First-principles data

ordered Hf0.5Ti0.5Ge in Amm2, sheared by +4.5% between the [001] and [100] axes by MS2 → density of states within about 0.2 eV of the Fermi energy 0.460 states/eV per atom, Fermi velocity averaged over the Fermi surface 3.955 10⁵ m/s
ordered Zr0.5Ti0.5Si2 in Amm2, P = 4 GPa by DFT (PBEsol) → distance from zirconium to the furthest atom in its first coordination sphere 2.960 Å, (V − V_0)/V_0 -2.758 %
cesium chloride (CsCl) in P63/mmc by DFT (PBEsol) → static k value 4.3; vs expt.: CsCl (Pm-3m): static permittivity = 7.2 (infrared reflectivity oscillator fit)
NbMo in Cmmm, +1.5% biaxial strain in the (100) plane by DFT (PBEsol) → distance from niobium to the furthest atom in its first coordination sphere 2.797 Å, ε_⊥ (normal to the (100) plane) -1.117 %
NiSe in F-43m by AM05 (remark: without LO-TO splitting) → maximum zone-center phonon frequency (no LO-TO splitting) 264 cm-1
ordered Mg0.5Zn0.5Sc2O4 in F-43m by rigid-ion Morse (force field) (remark: without LO-TO splitting) → maximum zone-center phonon frequency (no LO-TO splitting) 740 cm-1
gold antimonide (Au5Sb) in R32 by DFT (LDA) → ΔH_f 0.02 eV/atom
tungsten hafnium sulfide (WHfS4), 2D sheet by WC → density of states within about 0.2 eV of the Fermi energy 0.511 states/eV per atom
tantalum titanium carbide (Ta2TiC3) in Immm by PBE+rVV10L → density of states within about 0.2 eV of the Fermi energy 0.310 states/eV per atom
hafnium tantalum carbide (Hf4TaC5) in I4/mmm by WC → density of states within about 0.2 eV of the Fermi energy 0.185 states/eV per atom
FeNi7 in Cmmm, +1.2% uniaxial strain along [001] by EAM (force field) → energy difference ΔE with respect to the unstrained lattice 0.967 meV per atom, uniaxial stress (tension positive) 2.331 GPa
ordered W0.5Mo0.5S0.75Se1.25 in Cm by GFN1-xTB (tight binding) → CBM effective mass 0.80 m_e